Calculated properties

* CF2C(O)CHC(CF)O adsorbed on Al/Cu-terminated θ-CuAl2(101): rev-vdW-DF2 largest C-F bond length inside the adsorbate 1.39 Å